Calculated properties

A Ga atom (bonded to 4 O; 3.04 Å from the defect) at an O vacancy holding two H (charge +2; as one H on metal and a hydroxyl; the missing O was bonded to 2 Ga and 1 Zn; nearest metals Ga at 1.7 Å, Ga at 1.9 Å, In at 4.0 Å, Ga at 4.0 Å and Zn at 4.2 Å) in a-InGaZnO4 (low density, 5.24 g/cc) was studied in r2SCAN (remark: not checked against measurements; a learned potential made the glass; without the cell's charged background, about 0.2 eV higher per unit of positive charge; with the core hole its sign may differ), where its initial-state Ga 1s core-level binding energy shift relative to the Ga average in the defect-free film equals 0.13 eV and its defect-induced initial-state shift in the Ga 1s binding energy of the same atom equals 0.22 eV.